Calculated properties

Task: estimate the rev-vdW-DF2 result for Al(CH3)2Cp adsorbed on Al/Ni-terminated NiAl(110).
Answer: shortest Al–Ni bond length between adsorbate and surface 2.62 Å, shortest adsorbate-surface Al-Al bond length 2.72 Å, shortest C–Ni bond length between adsorbate and surface 2.09 Å, shortest C–Al bond length between adsorbate and surface 2.18 Å, longest Al-C bond length in the adsorbate 2.35 Å and length of the longest C-C bond within the adsorbed species 1.50 Å